compound & case & functional & remark & result \\
\hline
near-interfacial V_O in an amorphous Al2O3/In3GaZn2O8 bilayer, both layers amorphous & 5.2 Å from interface 2 in a-Al2O3, coordinated by 3 Al & HSE06 hybrid DFT & one site in one model; this method missed its lab check & isotropic Al-27 hyperfine coupling constant of the atom with the largest spin density, charge state +1 288.4 MHz \\
clean W(110) & tetrakis(dimethylamido)hafnium adsorbed, slab cell with a surface area of 1.13 nm² & rev-vdW-DF2//r2SCAN+rVV10 & this method missed its lab check on desorption & molecular adsorption energy, E(surface + molecule) − E(surface) − E(molecule) -3.41 eV \\
gas-phase dissociation MeSO3H → CH3SO2 + OH & parent molecule: methanesulfonic acid & B2GP-PLYP-D3(BJ)//ωB97X-D3(BJ) & not checked against measurements & BDE at 0 K 3.65 eV \\
dissociation of an isolated PbCl4 molecule into PbCl3 and Cl⁻ upon capture of a free electron & - & CCSD(T)//ωB97X-D3(BJ) & not checked against measurements & 0 K thermochemical limit for the reaction -0.95 eV \\